When orthorhombic HfFeMnN$_3$ (Pnma) is calculated with r2SCAN meta-GGA, the formation energy is -0.88 eV per atom.